DFT results

When randomly placed Cl atoms on N sites in TiN (Fm-3m) (2.9 per 100 lattice sites, or 6% of the N sites) is calculated with r2SCAN on PBEsol geometries, the rough share of the projected density of states at the Fermi level (on Ti) is 90 %, the rough share of the projected density of states at the Fermi level (on N) is 9 % and the rough share of the projected density of states at the Fermi level (on Cl) is 0.0 %.
We ran r2SCAN on PBEsol geometries on randomly distributed N interstitials in Ti (P6₃/mmc) (6.2 per 100 lattice sites) and found that its rough share of the projected density of states at the Fermi level (on Ti) is 100 % and its rough share of the projected density of states at the Fermi level (on N) is 0.0 %.
We ran r2SCAN on PBEsol geometries on randomly distributed substitutional Lu on Al sites in Al₂Lu (Fd3̄m) (5.9 per 100 lattice sites, or 9% of the Al sites) and found that its rough share of the projected density of states at the Fermi level (on Lu) is 87 % and its rough share of the projected density of states at the Fermi level (on Al) is 13 %.
When randomly distributed H interstitials in CoSi₂ (Fm3̄m) (2.9 per 100 lattice sites) is calculated with r2SCAN on PBEsol geometries, the rough share of the projected density of states at the Fermi level (on Co) is 78 %, the rough share of the projected density of states at the Fermi level (on Si) is 22 % and the rough share of the projected density of states at the Fermi level (on H) is 0.0 %.
When randomly distributed substitutional S on N sites in HfN (Fm3̄m) (2.9 per 100 lattice sites, or 6% of the N sites) is calculated with r2SCAN on PBEsol geometries, the rough share of the projected density of states at the Fermi level (on Hf) is 83 %, the rough share of the projected density of states at the Fermi level (on N) is 16 % and the rough share of the projected density of states at the Fermi level (on S) is 1 %.
We ran r2SCAN on PBEsol geometries on amorphous Ir₆₅C₃₅ (a-Ir₆₅C₃₅) (melt-quenched) (remark: some light atoms bonded to each other; a learned potential made the glass) and found that its rough share of the projected density of states at the Fermi level (on Ir) is 95 % and its rough share of the projected density of states at the Fermi level (on C) is 5 %.
We ran r2SCAN on PBEsol geometries on site-exchange disorder in Al₃V (I4/mmm) (D022 structure, long-range order parameter 0.00, where 1 is ordered and 0 random) (remark: run without spin, though such a defect may be magnetic; a cell changed shape, which a film might not allow) and found that its rough share of the projected density of states at the Fermi level (on Al) is 15 % and its rough share of the projected density of states at the Fermi level (on V) is 85 %.
We ran r2SCAN on PBEsol geometries on randomly distributed Pt vacancies in PtSi (Pnma) (12.0 per 100 lattice sites, or 24% of the Pt sites) (remark: the perfect host distorts too; a cell changed shape, which a film might not allow) and found that its rough share of the projected density of states at the Fermi level (on Si) is 32 % and its rough share of the projected density of states at the Fermi level (on Pt) is 68 %.